compound & system & theory & remark & k$_B$ T² d ln k/dT for the reaction from the adsorbed state at 250 °C [eV] & log10(k/s⁻¹) from the adsorbed state at 250 °C & log10 of the rate constant of the reverse reaction in s⁻¹ at 250 °C & log10 of the forward turnover frequency in s⁻¹ at 250 °C, neglecting the reverse reaction \\
\hline
amorphous SiO$_2$ surface with an OH density of 4.1 nm⁻² & reaction O-H* + Ru(tmm)(CO)3 → O-Ru(CO)3(tmm·H)* (Ru(tmm)(CO)3 = tricarbonyl(trimethylenemethane)ruthenium) at a full inhibitor layer of acetic acid (bound by AcOH + OH* → C2H3O2* + H2O; 3.4 per nm²), less one molecule per cell,, 1.45 nm² cell, gas at 10 Pa & transition-state theory on optB88-vdW//r2SCAN+rVV10 & not checked against measurements; one patch of a glass that a learned potential made; the slab has a lower form; with estimated vibrations & 1.17 & 1.2 & 3.1 & -5.7 \\